Calculated properties

Compound	Symmetry	Theory	Remark	net magnetic moment μ [Bohr magnetons per atom]
CaZn2As2 (calcium zinc arsenide)	P-3m1, No. 164	hybrid DFT (HSE06)	-	0.00
Ti3AuO	Pm-3m	DFT (r2SCAN)	-	0.38
Ca2YNbO6 (calcium yttrium niobium oxide)	P21/c, No. 14	hybrid DFT (HSE06)	-	0.00
Na2SnS2	Pbcn	r²SCAN+rVV10	-	0.00
LuO6SbTi	P312, No. 149	DFT (r2SCAN)	-	0.00
Cr2B3	Cmcm	DFT (r2SCAN)	-	0.00
Ba2ScAs2 (barium scandium arsenide)	Ibam, No. 72	DFT (PBEsol)	-	0.00
ZnNbO3F	P21/m	r²SCAN+U	-	0.00
Ba2Cu2LaNbO8	I4/mcm, No. 140	r²SCAN+U	-	0.00
BaAgInSn2 intermetallic	I4mm, No. 107	DFT (r2SCAN)	-	0.00
magnesium hydroxide chloride	P63mc, No. 186	HSE06+D3	-	0.00
Cr4ZnGaC2	P-6m2	DFT (r2SCAN)	the magnetic order is undecided	0.06